DFT results

According to PBEsol, a (001) superlattice of rock-salt MgO and BeO (2 and 1 cation planes in turn, stress-free, space group Cc) (remark: not checked against measurements; the rock-salt cell is probably only metastable; functionals give different forms of the rock-salt cell; functionals give different space groups) has a minimum Γ-point optical phonon wavenumber (24-atom cell, without LO/TO splitting) of 125 cm^-1 and a highest long-wavelength optical phonon frequency (24-atom cell, no longitudinal-transverse splitting) of 908 cm^-1.
At the PBEsol level, perovskite SrTiO₃:Hf (1 Hf_Ti per 4 f.u.) (biaxially strained (001) film, ε = -1%, space group P1) (remark: not checked against measurements; functionals give different space groups; for one orientation of the dopants) shows a minimum Γ-point optical phonon wavenumber (20-atom cell, without LO/TO splitting) of 28 cm^-1 and a highest long-wavelength optical phonon frequency (20-atom cell, no longitudinal-transverse splitting) of 832 cm^-1.
According to PBEsol, a rutile cell of 16 TiO₂ formula units with substitution of 1 Be for Ti and 2 F for O (lowest-energy configuration found, zero stress, space group P1) (remark: not checked against measurements; the rutile cell is partly reconstructed; the rutile cell can't hold a distortion that may lower it) has a minimum Γ-point optical phonon wavenumber (48-atom cell, without LO/TO splitting) of 72 cm^-1 and a highest long-wavelength optical phonon frequency (48-atom cell, no longitudinal-transverse splitting) of 862 cm^-1.
According to PBEsol, rutile TiO₂ ((110) film strained 25% of the way to the lattice of RhO2, space group Ima2) (remark: not checked against measurements; its symmetry isn't settled; a negative frequency is imaginary) has a minimum Γ-point optical phonon wavenumber (24-atom cell, without LO/TO splitting) of -14 cm^-1 and a highest long-wavelength optical phonon frequency (24-atom cell, no longitudinal-transverse splitting) of 796 cm^-1.
At the PBEsol level, the RP-type layered perovskite Ca₂HfO₄ (+2% biaxially strained (001) film, orthorhombic Pbca) (remark: not checked against measurements) shows a minimum Γ-point optical phonon wavenumber (28-atom cell, without LO/TO splitting) of 64 cm^-1 and a highest long-wavelength optical phonon frequency (28-atom cell, no longitudinal-transverse splitting) of 716 cm^-1.
According to PBEsol, Ruddlesden-Popper Ca2TiO4 ((001) film at -2% biaxial strain, space group Pbca) (remark: not checked against measurements) has a minimum Γ-point optical phonon wavenumber (28-atom cell, without LO/TO splitting) of 93 cm^-1 and a highest long-wavelength optical phonon frequency (28-atom cell, no longitudinal-transverse splitting) of 830 cm^-1.
According to PBEsol, Be-alloyed rock-salt MgO containing 3 Be in place of Mg per 16 formula units (single stress-free SQS cell, P1) (remark: not checked against measurements) has a minimum Γ-point optical phonon wavenumber (32-atom cell, without LO/TO splitting) of 175 cm^-1 and a highest long-wavelength optical phonon frequency (32-atom cell, no longitudinal-transverse splitting) of 888 cm^-1.
According to PBEsol, rutile-structured TiO₂ with Ti-site Si substitution (1 in 16 f.u.) (stress-free, space group Fmm2) (remark: not checked against measurements) has a minimum Γ-point optical phonon wavenumber (48-atom cell, without LO/TO splitting) of 48 cm^-1 and a highest long-wavelength optical phonon frequency (48-atom cell, no longitudinal-transverse splitting) of 807 cm^-1.
According to PBEsol, perovskite SrTiO₃:Zr (1 Zr_Ti per 4 f.u.) (P1 space group, no applied stress) (remark: not checked against measurements) has a minimum Γ-point optical phonon wavenumber (20-atom cell, without LO/TO splitting) of 31 cm^-1 and a highest long-wavelength optical phonon frequency (20-atom cell, no longitudinal-transverse splitting) of 816 cm^-1.
According to PBEsol, rutile-phase TiO₂ containing 1 Y and 1 Ta in place of Ti atoms per 8 formula units (energetically most favorable arrangement found, stress-free monoclinic cell (Cm)) (remark: not checked against measurements) has a minimum Γ-point optical phonon wavenumber (24-atom cell, without LO/TO splitting) of 24 cm^-1 and a highest long-wavelength optical phonon frequency (24-atom cell, no longitudinal-transverse splitting) of 831 cm^-1.
According to PBEsol, nonstoichiometric perovskite BaTiO₃ missing 1 Ti and 2 O per 8-formula-unit supercell (energetically most favorable arrangement found, stress-free monoclinic cell (Cm)) (remark: not checked against measurements) has a minimum Γ-point optical phonon wavenumber (37-atom cell, without LO/TO splitting) of 77 cm^-1 and a highest long-wavelength optical phonon frequency (37-atom cell, no longitudinal-transverse splitting) of 854 cm^-1.
According to PBEsol, perovskite CaTiO3 with 5 Hf for Ti in 8 formula units (one quasi-random cell, stress-free, space group P1) (remark: not checked against measurements) has a minimum Γ-point optical phonon wavenumber (40-atom cell, without LO/TO splitting) of 75 cm^-1 and a highest long-wavelength optical phonon frequency (40-atom cell, no longitudinal-transverse splitting) of 805 cm^-1.
According to PBEsol, perovskite BaSnO3 ((001) film at +2% biaxial strain, space group Fmmm) (remark: not checked against measurements; its symmetry isn't settled; a negative frequency is imaginary) has a minimum Γ-point optical phonon wavenumber (20-atom cell, without LO/TO splitting) of -14 cm^-1 and a highest long-wavelength optical phonon frequency (20-atom cell, no longitudinal-transverse splitting) of 702 cm^-1.
According to PBEsol, anatase TiO2 with 4 Zr for Ti in 8 formula units (one quasi-random cell, stress-free, space group P21) (remark: not checked against measurements) has a minimum Γ-point optical phonon wavenumber (24-atom cell, without LO/TO splitting) of 42 cm^-1 and a highest long-wavelength optical phonon frequency (24-atom cell, no longitudinal-transverse splitting) of 824 cm^-1.
According to PBEsol, a rutile TiO₂/GeO₂ (110) superlattice (1 and 1 cation planes in turn, stress-free, space group Pmm2) (remark: not checked against measurements) has a minimum Γ-point optical phonon wavenumber (24-atom cell, without LO/TO splitting) of 87 cm^-1 and a highest long-wavelength optical phonon frequency (24-atom cell, no longitudinal-transverse splitting) of 819 cm^-1.
At the PBEsol level, the perovskite polymorph of SrZrO₃ ((110) film, biaxial ε∥ = +2%, SG Pnma) (remark: not checked against measurements) shows a minimum Γ-point optical phonon wavenumber (20-atom cell, without LO/TO splitting) of 93 cm^-1 and a highest long-wavelength optical phonon frequency (20-atom cell, no longitudinal-transverse splitting) of 756 cm^-1.